| compound | symmetry | theory | calculated band gap E_g [eV] |
|---|---|---|---|
| HgInGaTe4 | P212121, orthorhombic | hybrid DFT (HSE06) | 1.23 |
| BeAlAsPo | R3m, rhombohedral | hybrid DFT (HSE06) | 1.89 |
| RbSnGe2As3 | Pnma, orthorhombic | DFT (r2SCAN) | 1.18 |
| TaWC2 | P4/mmm, tetragonal | DFT (r2SCAN) | 0.00 |
| Rb3ReO5 | P212121, orthorhombic | r2SCAN0 | 5.53 |
| (OF2)(SF6) | Cc, monoclinic | r2SCAN+rVV10 | 4.13 |
| CaMg2Se3 | P-3m1, trigonal | DD-RSH-CAM with spin-orbit coupling | 3.62 |
| Ti2VWC4 | I-4m2, tetragonal | DFT (r2SCAN) | 0.00 |
| Ge2As2TeSe4 | P-3m1, trigonal | HSE06+D3 | 0.53 |
| CoFe3Rh8O16 | Cm, monoclinic | r2SCAN+U | 1.11 |
| CdSiN2 | I-42d, tetragonal | r2SCAN+rVV10 | 2.20 |
| Mg2NbO2F3 | P2/m, monoclinic | DFT (r2SCAN) | 1.65 |
| Ra6Pt2TlBi | Amm2 | r2SCAN+rVV10 | 0.00 |
| Rb4ZnP2 | R-3m | hybrid DFT (HSE06) | 1.36 |
| type-a potassium copper trifluoride | - | hybrid DFT (HSE06) | 4.43 |
| Cs2WO4 (cesium tungstate) | C2/m, monoclinic | DD-RSH-CAM with spin-orbit coupling | 8.73 |